- H-terminated Si0.5Ge0.5(100)-(2×1) with one H per dimer atom, etch step (*GeH)(*Si)2SiH + Cl2(g) → (*GeH)(*Si)SiHCl + *SiCl (Cl2 breaking the Si-Si back bond), Si site with initial bond lengths Si–H 1.49 Å, Si–Si 2.35 and 2.36 Å, Si–Ge 2.46 Å, cleavage of the 2.36 Å bond, 1.22 nm² surface cell: rev-vdW-DF2//r2SCAN+rVV10 (remark: not checked against measurements; one random arrangement of the alloy) energy of adsorption before reaction (negative = favourable) -0.36 eV, reaction energy ΔE_r (product relative to isolated reactants) -2.14 eV
- Ta3N5 (space group Cmcm), interstitial palladium atom, chemical potentials referenced to the elemental phases: HSE06 (remark: a lower state may be missing; a hybrid suits this metal reservoir poorly; not checked against measurements) defect formation energy with E_F halfway between the VBM and CBM 0.55 eV, favored charge state for the Fermi level at the gap center 2 e, formation energy at the VBM for charge state +2 -1.73 eV, formation energy at the VBM for charge state +1 -0.39 eV, formation energy at the VBM for charge state 0 0.99 eV
- GaMe3 adsorbed on AlN(10-10), with one OH on each top Al and one H on each top N, adsorbed as the whole molecule, 1.08 per square nanometre: r2SCAN+rVV10 (remark: the surface is metastable, as it has a lower form) net QTAIM charge of the adsorbate -0.05 e, adsorbate-induced shift of the vacuum level 0.57 eV
- α-cristobalite SiO2(101) slab bearing 4.9 single silanols (≡Si-OH) per square nanometer of surface, band of the antisymmetric B-Cl stretch of Cl bonded to B (mixed with the skeletal bend at B bonded to two Cl and O; one mode per cell) at the reacting site after the step O-SiMe3* + BCl3 → O-BCl2* + SiMe3Cl (earlier: SiMe3(NMe2) binds at O-H and loses NMe2 as HNMe2), 1.6 nm² per periodic cell: r2SCAN+rVV10 (remark: not checked against measurements; the product may have lower forms) surface-normal component of the infrared intensity per cell 38 km/mol
- atomic I adsorbed on Si-terminated C54-TiSi2(111) precovered with 1.7 C6H6 per nm², 1.82 nm² cell: r2SCAN+rVV10//rev-vdW-DF2 (remark: the same calculation in rev-vdW-DF2 missed its lab check on clean surfaces) adsorption energy E_ads (negative = bound) -2.54 eV
- initially bare ZrN(100), after replacing 9.5 N per nm² by 3 F each, reaction N(surface) + 3/2 F2(g) → 3 F(surface) + 1/2 N2(g), 0.84 nm² slab cell: rev-vdW-DF2//r2SCAN+rVV10 (remark: not checked against measurements; a rebuilt layer, which a real surface needn't reach; its electronic state is in doubt) average ΔE of reaction over the coverage range from zero to the present coverage -10.77 eV
- gas-phase reaction TaCl4(acac) → TaCl3(acac) + Cl, acac: acetylacetonato: CCSD(T)//PBE0-D3(BJ) (remark: the program warned about an electronic state) bond-breaking enthalpy at 298 K 360.4 kJ/mol
- Ge–Ge bond scission by aqueous OH⁻ in Ge(SiH3)2(OH)-GeH3 (SiGe cluster model), 3 extra explicit H2O, [etchant] = 1 M, associative pathway: r2SCAN-D4/SMD//B3LYP-D4 (remark: this method missed its lab check) Gibbs free energy of TS2 (Ge–Ge bond cleavage) relative to the separated reactants at 25 °C 69.2 kJ/mol
- entrance-channel complex of the gas-phase Nb(CH3O)5 + AlCl3 → Nb(CH3O)4Cl + Al(CH3O)Cl2 exchange reaction, singlet spin state: r2SCAN-D4//ωB97X-D3(BJ) (remark: not checked against measurements) enthalpy relative to the separated reactants at 298 K -173.5 kJ/mol
- silicon vacancy near the interface of silicon pseudomorphic to Si0.75Ge0.25(001), 2.1 Å into the Si0.75Ge0.25 from interface 1, at a site bonded to 4 Si, Fermi level at the VBM of Si0.75Ge0.25, against Si: HSE06 (remark: one site in one model; a nearby site is lower; a lower state of another sort isn't counted; not checked against measurements) defect formation energy in charge state +2 4.39 eV, defect formation energy in charge state +1 4.27 eV, defect formation energy in charge state 0 4.31 eV, defect formation energy in charge state -1 4.78 eV
- cubic CdTe, potassium replacing cadmium, optimal growth conditions for doping, K at -2.03 eV and Cd at -0.95 eV on a chemical-potential scale where the pure elements are 0: r2SCAN+rVV10 with HSE06 band edges (remark: not checked against measurements) formation energy at the VBM for charge state -1 2.19 eV, defect formation energy with E_F halfway between the VBM and CBM 1.40 eV
- wurtzite GaN (space group P63mc), silver replacing gallium, charge -1, spin 1/2, about C3v symmetry, nucleus: Ga with 4 N at 1.88 to 1.96 Å, 3.87 Å from the atom with the most spin, mean of 6 alike: HSE06 ⁶⁹Ga quadrupole coupling constant -18.3 MHz, nuclear quadrupole coupling asymmetry η 0.23, net spin within the atom's Voronoi cell -0.001 electrons, PAW-sphere p spin population of the atom -0.001 electrons